Computed values

| compound | symmetry | case | method | remark | result |
|---|---|---|---|---|---|
| amorphous In-Ga oxide (In:Ga = 3:1) | - | O atom (neighbours Ga at 1.85 Å (which has 5 O), Ga at 1.92 Å (5 O), In at 2.19 Å (6 O)), defect-free, quenched sample 4, 1 eV broadening, energy scale calibrated to ZnO's measured peak | LAK with a full core hole on r2SCAN geometries | such values missed their lab check; a learned potential made the glass | oxygen K-edge photoabsorption onset (defined by σ reaching 0.25 Mb) 532.33 eV; center of mass of the O K-edge XAS spectrum between 528 and 548 eV 538.85 eV; O K-edge XAS peak position (1st of 3 peaks) 534.8 eV; absorption peak position E_peak at the O K edge (peak 2 of 3) 538.4 eV; O K-edge absorption peak energy (3rd of 3 peaks) 546.1 eV |
| (10-14) NiCl2 surface | - | reaction Ni* + 2 Cl* + 2 CNCH3(g) → Ni vacancy + NiCl2(CNCH3)2(g) at a top Ni atom (originally bonded to 5 Cl), cell area 1.44 nm² | r2SCAN+rVV10 | not checked against measurements; another spin state is close in energy | overall ΔE per removed atom 0.59 eV |
| ferroelectric lithium metaniobate | - | Ga_Li | DD-RSH-CAM | a further charge may be stable | max. stable charge state q 2 e; lowest charge state that is stable 0.00 e |
| step in which adsorbed NH3 and adsorbed Cl react to give adsorbed NH2 and adsorbed HCl on Hf/N-terminated HfN(100) | - | - | harmonic transition-state theory on optB88-vdW//rev-vdW-DF2 | the same calculation in rev-vdW-DF2 missed its lab check on barriers; the program warned about an electronic state; freeing the products takes more than this barrier; a lower minimum lies just before the saddle; a reactant or product has no intact minimum | log10 of the site-normalized forward rate constant in s⁻¹ at unit coverages, 200 °C -7.5; log10 of the site-normalized forward rate constant in s⁻¹ at unit coverages, 300 °C -4.1; log10 of the site-normalized forward rate constant in s⁻¹ at unit coverages, 400 °C -1.6 |
| a-SiO2 (4.1 OH/nm²) | - | HfCl4 adsorbed, 1.45 nm² supercell, gas pressure 10 Pa | transition-state theory on HSE06-D3(BJ)//r2SCAN+rVV10 | not checked against measurements; one patch of a glass that a learned potential made; the slab has a lower form | log10(θ) at adsorption-desorption equilibrium for the intact molecule, 250 °C, reactions ignored -1.3 |
| B2H6 on the bare CoSi2(111) surface, terminated by a complete Si-Co-Si trilayer | - | not dissociated, surface concentration 0.91E14 cm-2 | r2SCAN+rVV10 | not checked against measurements; at best metastable, as a reacted form is lower in r2SCAN+rVV10 | ΔE_ads (negative means binding) -0.24 eV |
| α-MoO3 (010), clean surface | - | ligand transfer O* + NbF5 → O-NbF4* + F*, which hands F to a top Mo atom (originally bonded to 6 O), cell area 1.29 nm² | r2SCAN+rVV10 | not checked against measurements; a higher saddle may lie on the way; a lower path may exist; the slab may be too thin | forward activation barrier starting from the adsorbed reactant 0.94 eV; relative energy of the transition state, with the separated reactants as zero 0.22 eV; reverse activation energy 0.32 eV; effective activation energy E_a,eff (largest uphill climb from any state to a later one) 0.94 eV |
| diamond-cubic germanium | - | S_Ge–O_i center, at the measured lattice, charge 0, C1 symmetry, local vibrational mode: the 3rd highest of 4, mainly a stretch of Ge-S | r2SCAN meta-GGA | - | wave number within the harmonic approximation 357 1/cm; ω_harm (64-site cell, 1 k-point) 353 1/cm; harmonic wavenumber ω for the ³⁴S-labeled defect (³⁴S replacing its own ³²S) 348 1/cm |
| unimolecular decomposition of FeI(CO)(g) to Fe(CO)(g) and I(g) | - | - | PBE0-D3(BJ)//ωB97X-D3(BJ) | not checked against measurements; a ground state's spin is unsure | 0 K bond dissociation energy 3.68 eV |
| free pair of neutral neon and cadmium atoms | - | lowest-energy state found, with respect to the isolated atoms | scalar-relativistic CCSD(T) | not checked against measurements | interatomic potential at 1.1 Å 56.26 eV; interatomic potential at 1.2 Å 35.98 eV; interatomic potential at 1.3 Å 23.08 eV; interatomic potential at 1.4 Å 14.94 eV; interatomic potential at 1.5 Å 9.800 eV; interatomic potential at 1.6 Å 6.538 eV |
| perovskite (CaTiO3)_8 containing 7 substitutional Zr at Ti positions | - | single quasirandom configuration, fully relaxed at zero pressure | r2SCAN+rVV10 | not checked against measurements | formation energy relative to 0.125 perovskite CaTiO3 + 0.875 perovskite CaZrO3 41.0 meV per formula unit |
| TiCl4 adsorbed on bare GaN(10-10) | - | coverage 1.01 per nm², intact | RPBE-D3//r2SCAN+rVV10 | not checked against measurements; partly dissociated, with a bond stretched by over 18% | ΔE_ads (negative means binding) -3.11 eV |
| diamond cubic elemental silicon | - | As_i, charge 0, spin 1/2, about Cs symmetry, nucleus: Si with 1 As at 2.27 Å and 3 Si at 2.31 to 2.36 Å, 2.27 Å from the atom with the most spin | DD-PBE0 on HSE06 geometries | the isotropic part lacks core polarization | ²⁹Si isotropic hyperfine coupling constant 10.3 MHz; anisotropic ²⁹Si hyperfine constant b (A∥ = a + 2b) 0.68 MHz |
| reaction Ru(PhEt)(chd)* → Ru(cyclo[C(CHCH3)CHCHCHCHCH])(chd)* + H* on Ru(10-11) | - | PhEt: ethylbenzene, chd: 1,3-cyclohexadiene | optB88-vdW//rev-vdW-DF2 | this method puts whole depositions too far uphill | reaction energy E_rxn, non-interacting separate adsorbates -3.29 eV |
| aqueous reaction HF + Si(OH)3(OSiF(OSi(OH)3)2) → Si(OH)4 + Si(OH)3(OSiF2(OSi(OH)3)) | - | in pure water, 1 M undissociated molecules, continuum solvation only | ωB97M-V/C-PCM//B3LYP-D4 | checked against only a few measurements | ΔG of reaction (25 °C) -9.6 kJ mol⁻¹ |
| reaction Ti(N(CH3)2)CpN* + H* → TiCpN* + HN(CH3)2* on N/Ti-terminated TiN(100) | - | - | r2SCAN+rVV10//rev-vdW-DF2 | this method puts whole depositions too far uphill | reaction energy E_rxn, non-interacting separate adsorbates 0.84 eV |
| wurtzite CdSe | P63mc | Ag on Cd's site | HSE06 hybrid DFT | - | nearest-neighbour distance d_NN of Ag (neighbour: Se), charge 0 2.61 angstrom; off-center displacement of Ag (charge state 0) 0.02 angstrom; nearest-neighbour distance d_NN of Ag (neighbour: Se), charge -1 2.64 angstrom; off-center displacement of Ag (charge state -1) 0.02 angstrom |
| vacuum-separated ZrO2 (101) slab containing 8 cation planes and constructed from the non-centrosymmetric orthorhombic structure (space group Pca2_1) | - | polar axis along c, 1 NH3 adsorbed on each surface per 37 Å² cell | r2SCAN+rVV10 | not checked against measurements; it may have no barrier to the lower form; sensitive to the arrangement of H; only metastable; the k-mesh can miss a band edge | ionization energy I at the face with positive polarization charge 4.43 eV; ionisation potential at the negatively polarised face 5.70 eV; E_vac − E_CBM at the positive polar face 1.69 eV; P− surface electron affinity 2.97 eV; calculated bandgap (counting any surface states) 2.74 eV |
| first intermediate in the aqueous cleavage of the Ge-O bond of Ge(OH)3-OSiH3 (a cluster model of SiGe's oxide) by HF2⁻ with NH4⁺ | - | 3 further explicit waters, etchant at 1 mol/L, its parts already together, associative path; at this point: adduct | B3LYP-D4/C-PCM | - | internuclear distance of the scissile Ge–O bond to the leaving group 1.850 angstrom; interatomic distance between Ge and F in the new bond 1.923 angstrom; angle between the newly formed bond and the leaving-group bond 179 degrees |
| clean Mo(110) | - | surface Mo atom (bonded to 10 Mo, and to 2 C of the adsorbate; level with the adsorbate-free surface's top heavy atom) beside intact adsorbed W(CO)6, θ = 0.89 nm⁻² | r2SCAN+rVV10 | partly dissociated, with a bond stretched by over 18% | d_min(Mo–Mo) 2.65 angstrom; upper end of the Mo–Mo bond-length range 3.35 angstrom; shortest Mo–C bond length to the adsorbate 2.06 angstrom; length of the longest molybdenum–carbon bond to the adsorbed species 2.60 angstrom |
| NO on the Co/Si-terminated (100) surface of CoSi | - | - | rev-vdW-DF2 | this method missed its lab check on binding energies | ΔG of adsorption at 200 °C and a pressure of 10 Pa, harmonic adsorbate model -1.34 eV; ΔG of adsorption at 300 °C and a pressure of 10 Pa, harmonic adsorbate model -1.11 eV; ΔG of adsorption at 400 °C and a pressure of 10 Pa, harmonic adsorbate model -0.88 eV |
| bare (0001)-oriented α-Al2O3 substrate | - | reaction MoCl5 → MoCl4* + Cl* (dissociative adsorption), surface supercell of 1.37 nm² | HSE06-D3(BJ)//r2SCAN+rVV10 | not checked against measurements | precursor-state adsorption energy before reaction (negative = bound) -3.32 eV; E(product, best site found) − E(separated reactants) -3.87 eV |
| gas-phase reaction Al(CH3)2Cp → Al(cyclo[CCHCHCHCH])(CH3) + CH4 | - | - | optB88-vdW//PBE0-D3(BJ) | the same calculation in ωB97M-V missed its lab check on main-group barriers | ΔH‡_298 (single step) 258.9 kJ mol⁻¹ |
| gas-phase reaction SnH2(NCMe) → SnH2 + MeCN | - | NCMe: acetonitrile | a collision-limit estimate on r2SCAN-D4//PBE0-D3(BJ) | not checked against measurements | maximum possible log10 k∞ at 200 °C, k∞ in s⁻¹ 8.8; maximum possible log10 k∞ at 300 °C, k∞ in s⁻¹ 10.2; maximum possible log10 k∞ at 400 °C, k∞ in s⁻¹ 11.1 |